DFT results

initially bare RuAl(110), after adsorbing 16.0 O per nm², reaction O(g) → O(surface), 1.00 nm² cell / rev-vdW-DF2//r2SCAN+rVV10 (remark: r2SCAN+rVV10 missed its lab check; a rebuilt layer, which a real surface needn't reach; r2SCAN+rVV10's magnetism here may be an artefact) / integral reaction energy at this coverage, averaged from zero coverage: -6.97 eV
initially bare Cu(110), after adsorbing 5.6 Br per nm², reaction HBr(g) → Br(surface) + 1/2 H2(g), 0.72 nm² cell / rev-vdW-DF2//r2SCAN+rVV10 (remark: r2SCAN+rVV10 missed its lab check) / integral reaction energy at this coverage, averaged from zero coverage: -1.62 eV
HF-adsorbed α-quartz SiO$_{2}$(0001) (2.8 molecules/nm², initially bare with Si–O–Si termination), reaction HF(g) → HF(surface, split or whole), A = 1.44 nm² per surface cell / r2SCAN+rVV10 (remark: not checked against measurements; a rebuilt layer, which a real surface needn't reach) / integral reaction energy at this coverage, averaged from zero coverage: -1.29 eV / average ΔE of reaction over the coverage range from 1.4 per nm² to the present coverage: -1.20 eV
initially bare Al(110), after adsorbing 13.3 N per nm², reaction N(g) → N(surface), 0.90 nm² cell / RPBE//r2SCAN+rVV10 (remark: r2SCAN+rVV10 missed its lab check; a rebuilt layer, which a real surface needn't reach) / integral reaction energy at this coverage, averaged from zero coverage: -6.68 eV
AlN(10-10), with one OH on each top Al and one H on each top N, after replacing 1.1 OH per nm² by F, reaction OH(surface) + HF(g) → F(surface) + H2O(g), A = 0.93 nm² per surface cell / RPBE//r2SCAN+rVV10 (remark: not checked against measurements; the starting surface has a lower form) / integral reaction energy at this coverage, averaged from zero coverage: -0.51 eV
Si(111) with one H on every top Si atom after H→F exchange of 0.9 per nm², reaction H(surface) + HF(g) → F(surface) + H2(g), A = 1.15 nm² per surface cell / HSE06//r2SCAN+rVV10 (remark: r2SCAN+rVV10 missed its lab check on metals) / integral reaction energy at this coverage, averaged from zero coverage: -0.83 eV
initially clean monoclinic HfO$_{2}$($\bar{1}$11) with 10.7 O per nm² each replaced by 2 F, reaction O(surface) + 2 HF(g) → 2 F(surface) + H2O(g), A = 1.31 nm² per surface cell / rev-vdW-DF2//r2SCAN+rVV10 (remark: not checked against measurements; a rebuilt layer, which a real surface needn't reach) / integral reaction energy at this coverage, averaged from zero coverage: -1.44 eV / average ΔE of reaction over the coverage range from 6.9 per nm² to the present coverage: -1.08 eV
originally unterminated anatase TiO$_{2}$(101) in which 1.7 oxygen atoms per nm² have each been exchanged for 2 fluorine, reaction O(surface) + F2(g) → 2 F(surface) + 1/2 O2(g), A = 1.16 nm² per surface cell / rev-vdW-DF2//r2SCAN+rVV10 (remark: not checked against measurements) / integral reaction energy at this coverage, averaged from zero coverage: -4.32 eV
OH-terminated a-InGaZnO$_{4}$ (rearranged) after substitution of Br for 0.9 OH per nm², reaction OH(surface) + HBr(g) → Br(surface) + H2O(g), A = 1.16 nm² per surface cell / RPBE//r2SCAN+rVV10 (remark: not checked against measurements; one patch of a glass that a learned potential made) / integral reaction energy at this coverage, averaged from zero coverage: -1.10 eV
bare Pd(110) following chlorine adsorption, 14.0 × 10¹⁴ cm⁻² Cl added, reaction 1/2 Cl2(g) → Cl(surface), A = 0.86 nm² per surface cell / rev-vdW-DF2//r2SCAN+rVV10 (remark: r2SCAN+rVV10 missed its lab check; a rebuilt layer, which a real surface needn't reach; its electronic state is in doubt; r2SCAN+rVV10's magnetism here may be an artefact) / integral reaction energy at this coverage, averaged from zero coverage: -1.30 eV / average ΔE of reaction over the coverage range from 9.3 per nm² to the present coverage: -0.83 eV
NH$_{2}$/NH-terminated β-Si$_{3}$N$_{4}$(0001) (6.0/6.0 per nm²) after swapping 0.7 NH$_{2}$ per nm² for Cl, reaction NH2(surface) + 1/2 Cl2(g) → Cl(surface) + 1/2 N2(g) + H2(g), A = 1.50 nm² per surface cell / HSE06//r2SCAN+rVV10 (remark: not checked against measurements) / integral reaction energy at this coverage, averaged from zero coverage: -0.30 eV
hydroxylated wurtzite ZnO(0001) with 5.6 bridging OH per nm², after replacing 0.9 OH per nm² by Cl, reaction OH(surface) + 1/2 Cl2(g) → Cl(surface) + 1/2 O2(g) + 1/2 H2(g), A = 1.08 nm² per surface cell / rev-vdW-DF2//r2SCAN+rVV10 (remark: not checked against measurements; a rebuilt layer, which a real surface needn't reach; the polar slab has an unscreened field) / integral reaction energy at this coverage, averaged from zero coverage: 0.44 eV